IrV2Ti in Ama2 was studied in DFT-PBEsol, where its Debye temperature ΘD from the average sound velocity equals 449.0 K.
A thin (11-20)-oriented layer of NiF3 (nickel trifluoride) (around 10 angstroms thick, outermost fluorine swapped out for hydrogen) was studied in HSE03, where its largest single-site spin moment (m_max) equals 1.072 μB.
Within DFT (r2SCAN), a neutral vacancy on the germanium sublattice in Ga3Ni4Ge in R3 (supercell size: 32 atoms, reference: pure elements) is found to have a defect formation enthalpy ΔHf of 1.7 eV.
Within hybrid DFT (HSE06), BaSrCuSi2O7 in P21 is found to have an atomic volume of 15 Å³ per atom.
Within PET-MAD-S 1.6 (machine-learned potential), tantalum incorporated on the titanium sublattice in Ir5TiMg2B2 in P4/mbm (site fraction 1/4) is found to have a substitution energy E_sub of 0.6 eV.
Within PBEsol+DMFT, the (101) surface of ZrV2Ga4 in I4/mmm (4.0 Å film) is found to have a largest local d moment surviving at long times in the paramagnet of 0.978 μB, a largest instantaneous d-shell moment m_inst of 2.117 μB and a ratio of the quasiparticle effective mass to the band mass of 1.656.
a SnAu2Ba(10-10) slab in R-3m (film 8.2 angstroms in thickness) was studied in hybrid DFT (HSE06), where its DOS near EF (about ±0.2 eV) equals 0.266 states/eV per atom.
Within SevenNet-l3i5 (machine-learned potential), BeMgGe2P3Sb in P1 is found to have a G_VRH of 22.52 GPa, a Young's modulus (Voigt–Reuss–Hill average) of 60.10 GPa, a frequency of the highest optical mode at Γ in the computed cell of 552.7 cm-1, an alloy formation enthalpy from the C2 parent compounds Be2Ge2P3Sb and Mg2Ge2P3Sb of 35.85 meV/atom, a ν_VRH of 0.335 and a longitudinal sound speed in the polycrystalline material of 4.928 km s⁻¹.
Within DFT-PBEsol, neutral palladium on the magnesium site (site 1 of 3) in Pd3Mg2Sb in P-3m1 (periodic cell with 36 atoms) is found to have a DOS near EF (about ±0.4 eV) of 0.380 states/eV per atom.
IrCo3Ta4Ge4 in Pm was studied in DFT (r2SCAN), where its mass per unit volume equals 13.44 g/cm3, its mean nearest-neighbour distance equals 2.452 Å, its unit-cell parameter a equals 6.330 Å, its cell length b equals 3.758 Å, its unit cell dimension c equals 7.183 Å and its β (conventional cell) equals 90.35 °.
Within SOGGA, MoV3Se8 in Pm is found to have a DOS near EF (about ±0.4 eV) of 0.549 states/eV per atom, a spin polarization near the Fermi level of -7.46 % and a largest single-site spin moment (m_max) of 0.833 μB.
Ni6ZrHf3 in Cm was studied in DFT (LDA), where its DOS near EF (about ±0.4 eV) equals 0.957 states/eV per atom.
Within DFT (r2SCAN), a sheet of LuH2Br is found to have a unit-cell parameter a of 3.648 Å and a vertical distance between the top and bottom atoms of 6.927 Å.
Within hybrid DFT (HSE06), an AlInAg6(11-20) slab in R-3 (film 3.8 angstroms in thickness) (remark: doubtful: it includes the strain energy of another functional's geometry) is found to have a specific surface energy of 0.9 J/m^2.
Within hybrid DFT (HSE06), nitrogen incorporated on the oxygen sublattice in BiRaO2I in C2/c (site fraction 1/12) is found to have a substitution energy E_sub of 5.0 eV.
Within DFT (r2SCAN), hafnium incorporated on the vanadium sublattice (13-fold site) in V2P (divanadium phosphide) in Pnma (site fraction 1/16) is found to have a substitution energy E_sub of -0.5 eV.
Lithium incorporated on the palladium sublattice (site 2 of 2) in α-Pd3Nb (site fraction 1/27) was studied in DFT (r2SCAN), where its substitution energy E_sub equals 0.8 eV.
Within hybrid DFT (HSE06), platinum incorporated on the nickel sublattice in NiRh5Ta2 in Pbam (site fraction 1/4) (remark: doubtful: it includes the strain energy of another functional's geometry) is found to have a substitution energy E_sub of -0.9 eV.
Mg6Cd2Zn4Te9S3 in Pm was studied in DFT-PBEsol, where its average nearest-neighbor distance around S (CN = 4) equals 2.502 Å and its average nearest-neighbor distance around Te (CN = 4) equals 2.724 Å.
Within DFT (r2SCAN), a Pt4Sr2Si3(100) slab in I-4m2 (film 4.1 angstroms in thickness) is found to have an electron work function of 3.7 eV.
A nanosheet of SnZrS4 in C2/c (number of layers: 2) was studied in r2SCAN+D3(BJ), where its valence band maximum below the vacuum level equals 7.0 eV.
Within DFT-PBEsol, a ZnNi5Pt6(001) slab in Immm (film 11.4 angstroms in thickness) is found to have a magnetic moment per atom of 0.4 μB per atom.
Ga4PAs2Sb in I-4 was studied in GFN1-xTB (tight binding), where its G_VRH equals 29.21 GPa, its Young's modulus (Voigt–Reuss–Hill average) equals 75.33 GPa, its elastic constant C11 equals 86.90 GPa, its elastic constant C12 equals 46.12 GPa, its elastic constant C13 equals 46.04 GPa and its elastic constant C33 equals 85.98 GPa.
TaVN in Cm was studied in MACE-MPA-0 (machine-learned potential), where its G_VRH equals 87.99 GPa, its Young's modulus (Voigt–Reuss–Hill average) equals 236.0 GPa, its frequency of the highest optical mode at Γ in the computed cell equals 554.2 cm-1, its ν_VRH equals 0.341, its longitudinal sound speed in the polycrystalline material equals 5.709 km s⁻¹ and its vt (polycrystal) equals 2.804 km s⁻¹.